DFT results

## Sn interstitial in a-Cu50Ta50, initially placed in the largest voids and relaxed, averaged over sites
PBEsol on r2SCAN geometries results
remark: not checked against measurements; a learned potential made the glass; other atoms move most in some hops
E_sol at the TS of the minimum-barrier hop (vs. bulk Sn): 1.73 eV

## otherwise clean Si0.75Ge0.25(001)-(2×1) strained to the Si lattice constant (−1.0%), reaction Cl* + H* → HCl(g) (recombinative desorption) at the two atoms of one dimer (Si-Cl and Si-H), A = 2.36 nm² per surface cell
RPBE//r2SCAN+rVV10 results
remark: not checked against measurements; one random arrangement of the alloy
reaction energy including product desorption: 2.24 eV

## amorphous multicomponent oxide with In, Ga and Zn cations in a mole ratio of 5:1:6, Zn atom (bonded to 4 O; 2.23 Å from the defect) at an O vacancy (charge +2; the missing O was bonded to 2 In and 2 Zn; nearest metals In at 2.2 Å, Zn at 2.2 Å, Zn at 2.2 Å, In at 2.3 Å and Zn at 3.6 Å)
r2SCAN results
remark: such values missed their lab check; a learned potential made the glass; includes a lasting rearrangement of the glass; the sign means little, as η is near 1
C_Q (e²qQ/h) of ⁶⁷Zn: 17.1 MHz
asymmetry parameter η of the electric field gradient tensor: 0.95

## the gas-phase dissociative ionization e⁻ + P(SH)2 → P(SH)⁺ + SH + 2 e⁻
CCSD(T)//ωB97X-D3(BJ) results
remark: not checked against measurements
minimum energy thermochemically required for the reaction at 0 K: 10.96 eV

## β-silicon nitride (P6_3/m), complex formed by an interstitial O atom and an interstitial H atom, total spin moment of 1 μB in the 0 charge state and 0 μB in the -1 charge state, with a metastable structure in the -1 charge state
HSE06 results
remark: one charge is never the lowest (negative U); such values missed their lab check
1D effective phonon energy ħΩ, charge 0, 0/-1 CCD: 41 meV
ΔE_rel at q = -1, initial geometry q = 0: 1.58 eV
HR factor, q = -1, starting at the q = 0 geometry: 27
1D effective phonon energy ħΩ, charge -1, 0/-1 CCD: 55 meV
PL FWHM (0 K, electron capture, initial charge 0): 0.66 eV

## process SbOBr2(g) + e⁻ → SbBr2(g) + O⁺(g) + 2e⁻
ωB97M-V//ωB97X-D3(BJ) results
remark: not checked against measurements
minimum energy thermochemically required for the reaction at 0 K: 16.68 eV

## W (tungsten) (Im-3m), one fluorine atom captured by a single vacancy, nearest neighbors of F: 5 W
RPBE on rescaled r2SCAN geometries results
remark: not checked against measurements
Eb of interstitial F to the vacancy (no ZPE, Eb > 0 for attraction): 4.05 eV
zero-point-corrected vacancy binding energy E_bind of interstitial F (ZPE from r2SCAN, positive when binding is favorable): 4.11 eV

## adsorbed SiHBr3 on Si–Ti-terminated C54-TiSi2(131) (lattice constants ordered a < b < c)
r2SCAN+rVV10//rev-vdW-DF2 results
remark: the same calculation in rev-vdW-DF2 missed its lab check on binding energies; some starts fell apart, so it may be short-lived
Gibbs adsorption energy within the harmonic approximation at 200 °C and 10 Pa: 0.04 eV
Gibbs adsorption energy within the harmonic approximation at 300 °C and 10 Pa: 0.29 eV
Gibbs adsorption energy within the harmonic approximation at 400 °C and 10 Pa: 0.54 eV

## 3C-SiC (F-43m), Ba on C's site, charge +4, no free-carrier scattering, 1e20 defects/cm³
r2SCAN + T-matrix and Boltzmann transport results
remark: this method missed its lab check on dopants that give free carriers; the defect's scattering is probably a little low
200 K lattice thermal conductivity: 181 W m⁻¹ K⁻¹
400 K lattice thermal conductivity: 129 W m⁻¹ K⁻¹
600 K lattice thermal conductivity: 99.7 W m⁻¹ K⁻¹

## free pair of neutral lithium and rhodium atoms, lowest-energy electronic solution found, classical scattering integral over the repulsive part of the pair potential, Li impact on Rh at rest, energy as E_lab
scalar-relativistic r2SCAN results
remark: not checked against measurements
nuclear stopping cross-section Sn(E) at E = 107 eV: 23.6 eV Å²
nuclear stopping cross-section Sn(E) at E = 320 eV: 37.9 eV Å²
nuclear stopping cross-section Sn(E) at E = 1067 eV: 56.2 eV Å²
nuclear stopping cross-section Sn(E) at E = 3202 eV: 66.5 eV Å²

## dissociative attachment of an electron to the isolated 1:1 pyridine adduct of Ru(CO)3 to give the Ru(CO)3⁻ anion and free pyridine, py: pyridine
ωB97M-V//ωB97X-D3(BJ) results
remark: not checked against measurements
minimum energy thermochemically required for the reaction at 0 K: -0.05 eV

## unsupported 3-cation-layer ZrO2 (-111) slab cleaved from the monoclinic P21/c phase, in-plane lattice: relaxed, reference area: as cut, surfaces: bare
r2SCAN+rVV10 results
remark: not checked against measurements
average bond length in cation layer 1 from the surface (averaged over both surfaces): 2.112 Å
average bond length in cation layer 2 from the surface (averaged over both surfaces): 2.134 Å

## N2H4* → NH2NH* + H* on Ir(111) already carrying 3.9 × 10¹⁴ NH/cm², in-plane cell area 1.03 nm²
optB88-vdW//rev-vdW-DF2 results
remark: the same calculation in rev-vdW-DF2 missed its lab check on clean surfaces' barriers; the layer has a lower arrangement that the search missed; the search may have missed a lower arrangement of the layer; any barrier to entering the layer is left out
ETS − E(gas-phase reactant): -0.44 eV

## amorphous SiO2 of low density, one Xe atom, at one cell's bottleneck, in a ring of 9 Si and 9 O atoms, centred 2.56 Å from the nearest atom of the undisturbed glass, closest contact Xe to O 2.98 Å, at the transition state
r2SCAN+rVV10 results
remark: the glass is a bond-switching model
ω_harm of the guest (highest mode, fixed host): 120 cm^-1
2nd highest guest harmonic frequency in the frozen-host approximation: 40 cm^-1

## Si–O bond-breaking reaction with two HF in aqueous etching of SiO2, modeled by the Si(OSiH3)2F-OSiH3 cluster, microsolvated by 3 additional H2O, c(preassociated etchant) = 1 mol/L, associative path
B3LYP-D4/C-PCM results
remark: this method missed its lab check
ΔG(lower → upper point) at T = 25 °C using the barrier-determining pair from ωB97M-V: 67.3 kJ/mol

## gaseous Ta(SiMe3)F4⁻, doublet, anion of: tetrafluoro(trimethylsilyl)tantalum
ωB97X-D3(BJ) results
largest F–Ta–Si bond angle: 111 degrees